ZrSn2S3Se3 (space group P3m1), P substituting for S (site 3 of 3), 1 in 12 / r2SCAN+D3(BJ) / total magnetic moment per cell: 1 μB / max. atomic spin moment m$_{s}$: 0.415 μB
Mo$_{2}$STe$_{3}$ (space group Pmm2), neutral S-on-Mo antisite defect (S$_\text{Mo}$) (site 1 of 4), 24-atom simulation cell / DFT (LDA) (remark: doubtful) / total magnetic moment per cell: 0.458 μB / max. atomic spin moment m$_{s}$: 0.274 μB
potassium silver chloride KAgCl$_{3}$ (space group C2/c), neutral Ag monovacancy (V$_\text{Ag}$), 30-atom simulation cell / DFT-HSE06 (remark: doubtful) / total magnetic moment per cell: 1 μB / max. atomic spin moment m$_{s}$: 0.286 μB
CsAgCl2 (space group P4/nmm), neutral Cu interstitial, 32-atom cell / r2SCAN0 (remark: doubtful) / total magnetic moment per cell: 1 μB
copper(II) metasilicate (space group Pmma), Nb on the Si site (Nb$_\text{Si}$), 25% Nb-doped / PBEsol+SOC (remark: not the ground state) / total magnetic moment per cell: 2.993 μB / max. atomic spin moment m$_{s}$: 0.495 μB / maximum absolute local orbital moment: 0.046 μB
NaAgGa2S4 (space group I-4), neutral Ga vacancy (site 1 of 2), 32-atom cell / PBEsol+D3 / total magnetic moment per cell: 3 μB / max. atomic spin moment m$_{s}$: 0.432 μB
orthorhombic monobasic potassium phosphate, Si on the P site (Si$_\text{P}$), 1 in every 4 substituted / PBEsol+SOC / total magnetic moment per cell: 1 μB / max. atomic spin moment m$_{s}$: 0.374 μB / maximum absolute local orbital moment: 0.005 μB
thallium copper manganese selenide TlCuMnSe$_{2}$ (space group I-4m2), neutral Cu monovacancy (V$_\text{Cu}$), 25-atom simulation cell / DFT-r2SCAN (remark: not the ground state) / total magnetic moment per cell: 24 μB / max. atomic spin moment m$_{s}$: 4.318 μB
InSbCl$_{6}$ (space group P312), neutral interstitial Sb (Sb$_\text{i}$), 24-atom simulation cell / rVV10 (remark: doubtful) / total magnetic moment per cell: 0.333 μB / max. atomic spin moment m$_{s}$: 0.061 μB
gallium monosulfide (space group R-3m), Co on the Ga site (Co$_\text{Ga}$), 1 in every 14 substituted / AK13 / total magnetic moment per cell: 1.997 μB / max. atomic spin moment m$_{s}$: 2.059 μB
BaSF (space group C2/m), La on the Ba site (La$_\text{Ba}$), 1 in every 8 substituted / DFT-PBEsol / total magnetic moment per cell: 1 μB / max. atomic spin moment m$_{s}$: 0.386 μB
potassium gold selenide K$_{3}$AuSe$_{2}$ (space group R-3c), neutral K monovacancy (V$_\text{K}$), 24-atom simulation cell / DFT-r2SCAN / total magnetic moment per cell: 1 μB / max. atomic spin moment m$_{s}$: 0.086 μB
Ti2Rh (space group I4/mmm), Mn substituting for Ti, 1 in 18 / DFT-HSE06 (remark: doubtful) / total magnetic moment per cell: 2.615 μB
Ta-Co compound TaCo$_{2}$ (space group Fd-3m), Li on the Ta site (Li$_\text{Ta}$), 1 in every 8 substituted / DFT-PBEsol (remark: doubtful) / total magnetic moment per cell: 6.015 μB
manganese tin nitride Mn$_{3}$SnN (space group Pm-3m), C on the N site (C$_\text{N}$), 1 in every 7 substituted / DFT-HSE06 / total magnetic moment per cell: 68.28 μB / max. atomic spin moment m$_{s}$: 3.077 μB
Ba2YTaO6 (space group I4/m), Ca substituting for Y, 1 in 4 / DFT-r2SCAN / total magnetic moment per cell: 0.993 μB / max. atomic spin moment m$_{s}$: 0.062 μB